As replacing Si at the metastable coincidence-site interface between tetragonal MoSi2(110) and α-quartz SiO2(0001) with O termination, Γ = 1/1.59 atoms/nm², 9:7 interface supercell, twisted by 19°, SiO2 lattice strained 4.4% and 4% by r²SCAN (remark: this method missed its lab check; an idealized interface, with no sites tried inside the SiO2; the partner has distorted; the clean interface may be only metastable; may not be fully relaxed; the host has moments that may be an artifact; the conductor would break within itself first; the fracture surfaces are metastable; the bare oxygen-rich face may have a lower form) => solute-induced change in the work of separation per solute atom in the Rice-Wang model, solute on the MoSi2 side after fracture (negative = embrittling) -1.44 eV, segregation-induced change in W_sep per unit area (solute staying on the MoSi2 fracture surface) -0.14 J/m²
H diffusion in the Ir bulk by rev-vdW-DF2 (remark: the same calculation in r2SCAN missed its lab check) => energy penalty for substitutional occupancy by H relative to its most stable state there 0.84 eV, energy of interstitial H above the most favourable H configuration there 0.00 eV
unsupported 6-cation-layer ZrO2 (111) slab cleaved from the monoclinic P21/c phase, no surface passivation, La incorporated on Zr sites of the second cation layer from the top, 2 per 49 Å² cell along with 1 oxygen vacancy by r2SCAN+rVV10 (remark: not checked against measurements) => La solution energy with hexagonal La2O3 as reactant and monoclinic ZrO2 as product 0.115 eV per La, ΔE_vac(doped) − ΔE_vac(undoped) with ΔE_vac taken as dopant-side face minus far face -0.65 eV
BN (F-43m), N on B's site, charge +1, spin 1/2, about C3v symmetry, nucleus: N with 3 B at 1.51 Å, with the most spin by HSE06 => isotropic part of the nitrogen-14 hyperfine tensor 74.3 MHz, dipolar hyperfine coupling T of ¹⁴N (A∥ = A_iso + 2T) 32.2 MHz, C_Q(¹⁴N) 1.26 MHz, η 0.00, net spin within the atom's Voronoi cell 0.561 electrons, site-projected net spin of s character (PAW sphere) 0.032 electrons
diamond cubic Si, defect pair of a substitutional tin impurity and a substitutional sulfur impurity, most favourable atomic arrangement for each defect charge by DD-r2SCAN => transition level ε(+/2+) measured from the VBM 0.51 eV, pressure coefficient of the (+2/+1) charge transition level with respect to the valence band edge -2 meV/GPa, ∂(E_CBM − ε(+2/+1))/∂P -15 meV/GPa
wurtzite AlN (P63mc), Sc on Al's site next to interstitial N, in its lowest form at each charge by HSE06 (remark: not checked against measurements) => relaxation volume for q = -1, E_F at the VBM 16.7 Å3, ΔV_rel (q = -1, E_F = E_C) 9.7 Å3, linear strain dependence of the formation energy under in-plane biaxial tension on (001), defect charge -1, Fermi level pinned at the valence band edge -575 meV/%, minimum ∂E_form/∂ε over orientations, uniaxial tension along [100] with lateral relaxation, charge state -1, Fermi level at E_v -206 meV/%, max ∂E_form/∂ε for [100] uniaxial stress, tension positive, maximum taken over orientations, charge state q = -1, ε_F = VBM -200 meV/%
amorphous Ga-Zn oxide (Ga:Zn = 5:1), O atom (of a hydroxyl; neighbours Ga at 1.86 Å (which has 5 O), Ga at 1.94 Å (5 O); H at 0.997 Å; 1.0 Å from the defect) at interstitial H (charge +1; as a hydroxyl; nearest metals Ga at 2.3 Å, Ga at 2.3 Å, Ga at 2.5 Å, Ga at 3.3 Å and Ga at 3.3 Å) by LAK on r2SCAN geometries (remark: such values missed their lab check; a learned potential made the glass) => nuclear quadrupole coupling constant C_Q of ¹⁷O 6.49 MHz, quadrupole asymmetry parameter η 0.61
reaction SiH3CH3* → CH3* + SiH3* on Si-terminated tetragonal MoSi2(112) precovered with 6.5 Br per nm², slab area 1.24 × 10⁻¹⁴ cm² per cell by harmonic transition-state theory on optB88-vdW//rev-vdW-DF2 (remark: the same calculation in rev-vdW-DF2 missed its lab check on clean surfaces' barriers; the surface itself rearranges; the layer has a lower arrangement that the search missed; the layer rearranges into a higher form than its reference, and a lower one may exist) => log10 of the forward rate coefficient in s⁻¹ at 200 °C -15.5, log10 of the forward rate coefficient in s⁻¹ at 300 °C -11.0, log10 of the forward rate coefficient in s⁻¹ at 400 °C -7.8
conversion of adsorbed amidine HMe-amd to adsorbed amidinate Me-amd plus adsorbed H on RuAl(110), Al/Ru-terminated, HMe-amd: N,N'-dimethylacetamidine, Me-amd: N,N'-dimethylacetamidinate by harmonic transition-state theory on optB88-vdW//rev-vdW-DF2 (remark: the same calculation in rev-vdW-DF2 missed its lab check on barriers) => log10 of the forward rate coefficient in s⁻¹ at 200 °C 6.5, log10 of the forward rate coefficient in s⁻¹ at 300 °C 7.9, log10 of the forward rate coefficient in s⁻¹ at 400 °C 8.9, log10 of the backward rate constant in site⁻¹ s⁻¹ at 300 °C and unit coverages 2.3, log10 of the reactive sticking coefficient at 300 °C 0.0
rock-salt MgO, gallium-for-magnesium substitution, charge 0, spin 1/2, about Oh symmetry, nucleus: O with 5 Mg at 2.06 to 2.11 Å and 1 Ga at 2.19 Å, 2.19 Å from the atom with the most spin, mean of 6 alike by PBEsol on HSE06 geometries (remark: this charge is never the stable one) => isotropic hyperfine parameter a for ¹⁷O -109 MHz, A_dip(¹⁷O) (A∥ = A_iso + 2A_dip) -9.20 MHz, e²qQ/h for ¹⁷O -1.47 MHz, net spin within the atom's Voronoi cell 0.070 electrons
bare α-Al2O3(0001), N atom (bonded to 2 C and Zr, and to Al of the surface; one of 2 alike) of intact adsorbed ZrCp(NMe2)3, coverage 0.73 per nm² by r2SCAN ΔSCF on r2SCAN+rVV10 geometries (remark: not checked against measurements; partly dissociated, with a bond stretched by over 18%; at best metastable, as a reacted form is lower) => N 1s CLS relative to gas-phase ZrCp(NMe2)3 reference (N bonded to 2 C and Zr, mean over 3 atoms) 0.48 eV, initial-state part of the N 1s shift (relative to N bonded to 2 C and Zr in gaseous ZrCp(NMe2)3, a mean over 3 such atoms) 1.09 eV, final-state (screening) part of the N 1s shift (relative to N bonded to 2 C and Zr in gaseous ZrCp(NMe2)3, a mean over 3 such atoms) -0.61 eV
WC-type TaN, migration of the Mo_Ta–Vac_Ta pair, path: the lowest for long-range travel within one plane by PBEsol (remark: a rival form or path lies close; not checked against measurements) => energy barrier to migration with the cell volume changed hydrostatically by -1.5% 3.916 eV, energy barrier to migration with the cell volume changed hydrostatically by +1.5% 3.606 eV, hopping barrier for (001) biaxial strain of -2% 4.042 eV, hopping barrier for (001) biaxial strain of +2% 3.398 eV, minimum hopping barrier among orientations at ε = -1% under uniaxial stress σ ∥ [100] 3.728 eV, minimum hopping barrier among orientations at ε = +1% under uniaxial stress σ ∥ [100] 3.661 eV
bare W(110) surface, etch step CH3F(g) → CH3 (on 3 W) + F (on 1 W) (CH3F breaking its C-F bond), periodic surface cell, 1.13 nm² in area by transition-state theory on rev-vdW-DF2//r2SCAN+rVV10 (remark: not checked against measurements; its electronic state is in doubt) => log10 of the rate per vacant site in s⁻¹ for barrier crossing from the gas phase, 1 Torr and 25 °C -2.9, log10 of the rate per vacant site in s⁻¹ for barrier crossing from the gas phase, 1 Torr and 250 °C -0.1, log10 of the rate per vacant site in s⁻¹ for barrier crossing from the gas phase, 1 Torr and 600 °C 1.7, base-10 logarithm of the forward rate constant in s⁻¹ at 25 °C, with the adsorbed state as the initial state 2.6, base-10 logarithm of the forward rate constant in s⁻¹ at 250 °C, with the adsorbed state as the initial state 7.3, base-10 logarithm of the forward rate constant in s⁻¹ at 600 °C, with the adsorbed state as the initial state 10.0
orthorhombic Ni2Si (Pnma), copper impurity atoms dissolved, chemical-potential range limited by precipitation of the pure elements or by vacancies forming spontaneously, without other compounds as competing phases by RPBE on r2SCAN geometries (remark: the same calculation in r2SCAN missed its lab check) => activation energy for Ni-vacancy-mediated diffusion at equilibrium under Ni-rich conditions, referenced to the most stable site 3.17 eV, equilibrium E_a for Ni-vacancy-assisted diffusion from the ground-state site, Si-rich 1.34 eV
a-In–Ga–Zn–O with cation ratio In:Ga:Zn = 3:1:1, H atom (of a hydroxyl; nearest O at 0.969 and 2.29 Å; its O has Zn at 1.94 Å (which has 4 O), In at 2.29 Å (5 O), In at 2.33 Å (6 O)) at interstitial H (charge +1; as a hydroxyl; nearest metals Zn at 2.3 Å, Zn at 2.5 Å, In at 2.6 Å, In at 2.8 Å and In at 2.8 Å) by HSE06 on r2SCAN geometries (remark: such values missed their lab check, which had only other elements; a learned potential made the glass; includes a lasting rearrangement of the glass) => NQCC C_Q for ²H 0.290 MHz, quadrupole asymmetry parameter η 0.06
O vacancy with 2 N in place of 2 O beside it near the interface of orthorhombic Hf0.5Zr0.5O2(100) on amorphous Al2O3, z = 0.0 Å into amorphous Al2O3, with z = 0 at interface 1 by HISS (remark: one site in one model; the glass itself may hold the carrier; the defect moves or rebonds away from this site; includes a wider rearrangement of the stack; the same calculation in HSE06 missed its lab check) => thermodynamic transition level (-1/-2) with respect to the valence band maximum of orthorhombic Hf0.5Zr0.5O2 5.88 eV
decomposition of surface-bound CH2OH to surface-bound CH2 and OH on aluminum-terminated Ni2Al3(10-11) by optB88-vdW//rev-vdW-DF2 (remark: not checked against measurements) => reaction energy with each species adsorbed separately -1.84 eV
3-atom Ta nanocluster on β-Si3N4(10-10) whose surface holds 4.5 NH2 and 4.5 NH per nm² by r2SCAN+rVV10 (remark: this method missed its lab check; reactions weren't searched for, so a lower one may exist) => energy of the configuration with broken surface bonds relative to the lowest-energy intact one -1.73 eV
amorphous indium zinc oxide with an atomic In:Zn ratio of 1:5, O atom (neighbours Zn at 1.89 Å (which has 4 O), Zn at 1.95 Å (4 O), Zn at 1.97 Å (4 O), Zn at 2.07 Å (4 O); 3.86 Å from the defect) at an O vacancy (charge 0; the missing O was bonded to 2 In and 2 Zn; nearest metals In at 1.5 Å, Zn at 2.0 Å, In at 2.5 Å, Zn at 2.5 Å and Zn at 3.3 Å) by r2SCAN with half a core hole (remark: such values missed their lab check; a learned potential made the glass; includes a lasting rearrangement of the glass) => O K-edge XAS onset shift vs. the same atom in the defect-free structure 0.35 eV, O K-edge XANES centroid shift (same atom, with defect minus without) -0.05 eV
gaseous RuHCl2, name: dichlorohydridoruthenium by binary-encounter-Bethe (BEB) theory on G0W0 levels//ωB97X-D3(BJ) (remark: not checked against measurements) => electron-impact TICS at 100 eV 12.4 Å², electron-impact TICS at 200 eV 9.79 Å², electron-impact TICS at 500 eV 5.73 Å², electron-impact TICS at 1000 eV 3.47 Å²
Ta(110) with 4.9 Cl/nm² on the terrace, etch step *TaCl2 + *Cl → TaCl3(g) (the Ta is an adatom, and takes Cl from the terrace), periodic surface cell, 1.23 nm² in area by RPBE//r2SCAN+rVV10 (remark: not checked against measurements; a higher saddle may lie on the way) => activation energy 0.67 eV, effective barrier including desorption, defined as the largest rise from any state to a later state 3.14 eV
Mg and Zr co-doped wurtzite GaN (16.7% and 16.7% of cation sites, respectively), (0001) film, -2% biaxial strain, Ga32Mg8Zr8N48 SQS cell, homogeneous polarization switching via the h-BN-like structure by PBEsol (remark: the same calculation in r2SCAN+rVV10 missed its lab check; real films switch at far lower fields) => intrinsic switching field from the maximum slope of the energy path, forward 33.0 MV/cm, intrinsic switching field from the maximum slope of the energy path, backward 33.0 MV/cm
ZrO2(-111) (monoclinic, clean surface), Ti atom (in Cl3Ti; bonded to 3 Cl, and to 2 O of the surface) of the adsorbed product of the step TiCl3* → TiCl2* + Cl* (earlier: TiCl4 dissociates at its bond to Cl), at a coverage of 0.75/nm² by r2SCAN+rVV10 (remark: the product may have lower forms) => shortest Ti–Cl bond length 2.21 Å, max. Ti-Cl bond distance 2.97 Å, d_min(Ti_ads–O_surf) 1.77 Å, maximum Ti–O bond distance to the substrate 1.80 Å, vertical distance above the highest heavy atom of the adsorbate-free surface 1.2 Å
pristine Ti(0001), reacted SiMe3Cl (split into C3H7Si (on Ti), 2 × H (on Ti) and Cl (on Ti)), at a coverage of 0.84/nm² by r2SCAN on r2SCAN+rVV10 geometries (remark: other products may be lower) => WF after adsorption 3.81 eV
oxidative attack of peracetic acid on the Ge–Si bond of Ge(OH)2F–SiH3 (a cluster mimicking SiGe) in aqueous medium, with 3 extra water molecules treated explicitly, 1 mol L⁻¹ etchant, oxidation via a multistep mechanism by ωB97M-V/SMD//B3LYP-D4 (remark: this method missed its lab check; the change with temperature is unreliable; ωB97M-V's barriers for Ge and SiGe are far above those from measured etch rates) => activation free energy at 80 °C (largest rise from the reactants or any earlier minimum) 79.0 kJ/mol, common logarithm of the transition-state theory (TST) rate per bond per second in 1 molar etchant at 80 °C 1.2
bare WC(0001), ending in W, ordered monolayer of the carboxylic acid C7H6O2 (R-COOH → RCOO* + ½ H2, R = phenyl), 3.42 molecules per square nanometre, with 1 in the computational cell by optB88-vdW on rev-vdW-DF2 geometries (remark: not checked against measurements) => reaction energy per molecule relative to the uncoated surface and gas-phase molecules (negative = favorable) -2.31 eV
hexacoordinate site on the (100) face of ScF3, reaction Sc* + F* + HCOOH(g) → Sc(HCOO)* + HF(g) at a top Sc atom (originally bonded to 6 F), periodic surface cell, 1.62 nm² in area by rev-vdW-DF2//r2SCAN+rVV10 (remark: not checked against measurements) => reaction energy of ligand uptake -0.62 eV
cubic C (Fd-3m), substitutional iridium impurity, charge state +1 by r2SCAN + T-matrix (remark: not checked against measurements) => frequency of the lowest phonon-scattering resonance, sharp or broad, determined from scattering phase shifts 5.0 THz
cubic InSb (F-43m), shear plane (111), shear direction [11-2], remaining stresses zero by PBEsol => Cauchy shear stress at 1.4% shear strain 0.23 GPa, Cauchy shear stress at 3.5% shear strain 0.56 GPa, Cauchy shear stress at 7% shear strain 1.03 GPa, Cauchy shear stress at 10.5% shear strain 1.44 GPa, Cauchy shear stress at 14% shear strain 1.76 GPa, Cauchy shear stress at 17.5% shear strain 2.02 GPa
bare monoclinic HfO2(001), F atom (in C4F4; bonded to C; F-C 1.30 Å) of reacted hexafluorobutadiene (split into C4F4 (on Hf and O) and 2 × F (on Hf)), coverage 0.95 per nm² by r2SCAN on r2SCAN+rVV10 geometries (remark: the surface is metastable, as it has a lower form; other products may be lower) => F Bader charge (ground state) -0.63 e, Bader atomic charge q(F) in the core-hole final state, hole charge counted 0.07 e, adsorbate's uptake of Bader electrons in response to core ionisation (overstates the charge transfer) 0.36
IrCl(CO)3 adsorbed on Si-terminated IrSi(011) (axes b < a < c) precovered with 7.6 CH3 per nm², slab area 1.57 × 10⁻¹⁴ cm² per cell by rev-vdW-DF2 (remark: this method missed its lab check on clean surfaces; an adsorbed state may be short-lived) => adsorption energy, with more negative values meaning stronger binding -0.48 eV
a-In–Ga–Zn–O with cation ratio In:Ga:Zn = 1:2:1, Zn atom (bonded to 4 O; 2.10 Å from the defect) at an O vacancy with one H 3.3 Å away (charge -1; as H on metal; the missing O was bonded to 2 Ga and 1 Zn; the metals nearest to the vacant site are In at 1.5 Å, Ga at 1.8 Å, Zn at 2.1 Å, In at 3.2 Å and Ga at 3.3 Å) by r²SCAN (remark: such values missed their lab check; a learned potential made the glass; metals trap two of the electrons, and in HSE06 such forms are almost never as stable as charge +1) => ⁶⁷Zn quadrupole coupling C_Q (eQV_zz/h) -34.1 MHz, quadrupole asymmetry parameter η 0.06